## Ca2CoNbO6 in P21/c
r2SCAN+U results
stiffness coefficient c46: -0.4 GPa

## Fe-langasite Sr3Fe3SbSi2O14
r2SCAN+U results
K/μ: 2.95
longitudinal sound velocity vL: 5.77 km s⁻¹
S-wave velocity VS: 2.79 km s⁻¹
average sound velocity: 3.13 km s⁻¹
T_Debye: 392 K
lower limit of lattice thermal conductivity: 1.1 W/(m K)